Q: What does LDA give for CrLiCs2H6 (space group No. 164) (with the lattice vectors of Rb2LiCrH6)?
A: The magnetization M is 0.30 μB/atom.

Task: estimate the HSE06 result for MnTeS2 (space group R-3m) (+2% biaxial strain in the (0001) plane, other dimensions held).
Answer: magnetization M 1.02 μB/atom

Q: What does r2SCAN give for MnN (space group I4/mmm) (+2% biaxial strain in the (100) plane)?
A: The magnetization M is 0.00 μB/atom.

Q: What does AM05 give for Mg2CrN3 (space group C2/c)?
A: The magnetization M is 0.17 μB/atom.

Task: estimate the rMS-RPBEl result for SmInTe2 (space group R-3m).
Answer: magnetization M 1.38 μB/atom

Task: estimate the MS-B86bl result for MnTl2SiS4 (space group No. 121) (with the lattice vectors of Tl2MnSiSe4).
Answer: magnetization M 0.00 μB/atom

Q: What does LDA give for PdFe7 (space group No. 139)?
A: The magnetization M is 2.01 μB/atom.

Task: estimate the PBEsol result for YNiO2 (space group P4/mmm) (on the lattice of LaNiO2) (remark: doubtful).
Answer: magnetization M 0.05 μB/atom

Q: What does LDA give for Zn2MnBa2As2O2 (space group No. 139) (FM ordering)?
A: The magnetization M is 0.51 μB/atom.

Q: What does HSE06 give for CmPt2 (space group Fd-3m) (-0.5% uniaxial strain along [111])?
A: The magnetization M is 2.37 μB/atom.

Q: What does PBEsol give for UNi2B2C (space group I4/mmm) (+0.75% uniaxial strain along [110])?
A: The magnetization M is 0.00 μB/atom.

Q: What does mBEEF give for CoMg4STe4 (space group No. 82)?
A: The magnetization M is 0.30 μB/atom.